Compound & Symmetry & System & Functional & Remark & Result \\
\hline
amorphous In-Ga-Zn-O (In:Ga:Zn = 2:1:1) & - & O atom (neighbours Ga at 1.91 Å (which has 5 O), In at 2.08 Å (4 O), In at 2.25 Å (6 O), In at 2.43 Å (5 O); 3.39 Å from the defect) at an O vacancy holding one H (charge +1; as H on metal; the missing O was bonded to 3 In and 1 Zn; nearest metals In at 1.9 Å, In at 2.2 Å, In at 2.3 Å, Ga at 3.5 Å and Zn at 3.5 Å) & r2SCAN & such values missed their lab check; a learned potential made the glass; includes a lasting rearrangement of the glass & quadrupole coupling C_Q of ¹⁷O -2.62 MHz; field-gradient asymmetry η 0.39 \\
clean (111) facet of Cu & - & reaction Hf(NMe2)4 → Hf(NMe2)3* + NMe2* (Hf(NMe2)4 = tetrakis(dimethylamido)hafnium) at a full inhibitor layer of hexafluoroacetylacetone (enol) (bound by Hhfac → C5HO2F6* + ½ H2; 2.7 per nm²), less one molecule per cell,, surface cell area 1.48 nm², p = 10 Pa & transition-state theory on optB88-vdW//r2SCAN+rVV10 & not checked against measurements; the inhibitors move aside, over an unknown barrier; the product can fall back, so it assumes a further step that takes 1 s; with estimated vibrations & log10 of the net rate per site in s⁻¹, ignoring competing reactions (150 °C) -22.2; log10 of the net rate per site in s⁻¹, ignoring competing reactions (250 °C) -21.4; log10 of the net rate per site in s⁻¹, ignoring competing reactions (350 °C) -20.9 \\
gas-phase dissociative ionization e⁻ + HfCl3(Me-amd) → HfCl3 + Me-amd⁺ (rearranged) + 2 e⁻ & - & Me-amd: N,N'-dimethylacetamidinato & B2GP-PLYP-D3(BJ)//ωB97X-D3(BJ) & not checked against measurements & thermochemical threshold energy at 0 K 13.53 eV \\
Cu in place of one Nb atom 4.6 Å below the Nb(110) surface & - & - & rev-vdW-DF2 & - & height of Cu above the clean surface's top atoms -4.59 Å; displacement of Cu from the lattice site 0.01 Å; distance from Cu to the nearest Nb 2.82 Å; Bader charge of Cu -0.75 e; largest displacement of a host atom 0.08 Å \\
CC(O)CHC(C)O on O-precovered Rh(211) (5.6 O/nm²) & - & surface cell area 1.07 nm² & rev-vdW-DF2 & the layer rearranges into a higher form than its reference, and a lower one may exist; the search may have missed a lower arrangement of the layer & net Bader charge on the adsorbate -1.05 e; work function change on adsorption 0.35 eV; highest harmonic wavenumber of the adsorbate 3065 cm-1 \\
sublimation 1/2 Zr2(C8H14NO2)2(OiPr)6(s) → ZrC17H35NO5(g) (C8H14NO2 has SMILES COCCN=C(C)C=C(C)[O-]) & - & molecular crystal, space group P$\bar{1}$, Z = 1 in the primitive cell & r2SCAN+rVV10//rev-vdW-DF2 & the same calculation in rev-vdW-DF2 missed its lab check on differences between like compounds & static sublimation energy (no vibrations) 180.5 kJ/mol; sublimation enthalpy at 298 K (estimated as the static energy minus 2RT) 175.5 kJ/mol \\
hydroxylated α-cristobalite SiO$_{2}$(101) (4.9 single silanols/nm²) & - & reaction O-H* + RuO4 → O-RuO3(OH)*, surface cell area 1.63 nm², p = 10 Pa & transition-state theory on HSE06-D3(BJ)//r2SCAN+rVV10 & r2SCAN+rVV10 missed its lab check on sticking probabilities; its electronic state is in doubt; the product can fall back, so it assumes a further step that takes 1 s & log10 of the net rate per site in s⁻¹, ignoring competing reactions (150 °C) -20.6; log10 of the net rate per site in s⁻¹, ignoring competing reactions (250 °C) -19.1; log10 of the net rate per site in s⁻¹, ignoring competing reactions (350 °C) -18.0; log10 of the net rate per site in s⁻¹, ignoring competing reactions (450 °C) -17.2 \\
amorphous Hf2Si2O5N2 & - & reaction Si-N + H2O → Si-OH + H-N of one molecule with one Si-N bond, at one 1.7 Å bond picked as typical, with the attacked Si bonded to 2 O and 2 N, and the leaving N to 3 Si at angles of 122° and 123° to the bond & rev-vdW-DF2 on r2SCAN+rVV10 geometries & not checked against measurements; a learned potential made the glass; other bonds change too; the search is unsure in glasses with a metal & energy of the molecule beside the bond before it reacts (relative to the free gas and the empty glass) -1.38 eV \\
the reaction WBr2* → WBr* + Br* on Si-terminated tetragonal WSi2(112) & - & - & harmonic transition-state theory on rev-vdW-DF2 & this method missed its lab check on barriers & log10 of the forward rate constant in s⁻¹ (200 °C) 8.4; log10 of the forward rate constant in s⁻¹ (300 °C) 9.1; log10 of the forward rate constant in s⁻¹ (400 °C) 9.6; log10 of the backward rate constant in s⁻¹ (300 °C, per site at unit coverages) 6.4 \\
amorphous InGaZnO4 (cooled at 270 K/ps) & - & O atom (bonded to 3 In and 1 Zn; to 4 In and 1 Zn without the defect; 3.42 Å from the defect) at interstitial H (charge -1; as a hydroxyl; nearest metals Zn at 2.4 Å, Zn at 2.5 Å, In at 2.7 Å, In at 2.8 Å and Ga at 3.2 Å) & r2SCAN & such values missed their lab check; a learned potential made the glass; metals trap two of the electrons, and in HSE06 such forms are almost never as stable as charge +1 & quadrupole coupling C_Q of ¹⁷O 4.28 MHz; field-gradient asymmetry η 0.09 \\
Si (silicon) & - & complex of substitutional Ag and H in an interstitial position, overall spin moment 2 μB when the defect charge is 0, 1 μB when it is -1 & r2SCAN & the spin is unsure; such energies were too low in their lab check & vertical emission energy if radiative (electron capture at charge 0) 0.13 eV; vertical photoionization energy (electron release from charge -1) 0.34 eV; vertical emission energy if radiative (hole capture at charge -1) 0.44 eV; vertical photoionization energy (hole release from charge 0) 0.64 eV \\
anatase TiO2 with 1 Al for Ti and 1 F for O in 16 formula units & - & lowest arrangement found, stress-free, space group Pm, the ideal anatase cell's axes a ≤ b & PBEsol & not checked against measurements; includes local shifts around the defects & mean polar displacement of Ti along a 0.010 Å; mean polar displacement of Ti along b 0.000 Å; mean polar displacement of Ti along c 0.024 Å; ionic polarization from formal charges 4.0 μC/cm² \\
single W adatom supported on a WSe$_{2}$ monolayer sheet & - & - & r2SCAN+rVV10 & this method missed its lab check on barriers; the adatom is metastable, as it's lower once it enters or rearranges the surface & hopping diffusion barrier in the easiest direction 0.236 eV \\
polar tetragonal (P4mm) BaTiO$_{3}$(001) slab between the (001) faces of two short-circuited iron electrodes & - & 17 cation-containing layers, BaO facing the electrodes, body-centred cubic Fe strained into registry with the film, atomically abrupt, monodomain & r2SCAN+rVV10 & not checked against measurements & lower principal strain of the electrode to fit the film (positive if tensile) -1.9 %; higher principal strain of the electrode to fit the film (positive if tensile) -1.9 % \\
LiAl$_{3}$ & Pm$\bar{3}$m & 0.2 at% Li above stoichiometry & RPBE + transition-state theory with r2SCAN vibrations & the same calculation in r2SCAN missed its lab check on diffusion in compounds; a lower path may exist & Arrhenius activation energy at 300 °C of the net-transport (not tracer) diffusivity of Li 1.75 eV; log10 of the net-transport (not tracer) diffusivity of Li in cm²/s at 100 °C -22.7; log10 of the net-transport (not tracer) diffusivity of Li in cm²/s at 300 °C -15.1; log10 of the net-transport (not tracer) diffusivity of Li in cm²/s at 400 °C -12.8 \\
amorphous In-Ga-Zn-O (In:Ga:Zn = 1:1:4) & - & O atom (bonded to 1 In, 1 Ga and 2 Zn; 3.96 Å from the defect) at interstitial H (charge +1; as a hydroxyl; nearest metals Zn at 2.5 Å, Zn at 2.5 Å, In at 2.6 Å, Zn at 2.7 Å and In at 2.7 Å) & r2SCAN & not checked against measurements; a learned potential made the glass; includes a lasting rearrangement of the glass; without the cell's charged background, about 0.2 eV higher per unit of positive charge; with the core hole its sign may differ & initial-state O 1s binding-energy shift (relative to its element's mean in the defect-free film) -0.05 eV; initial-state O 1s binding-energy shift (relative to the same atom without the defect) -0.02 eV \\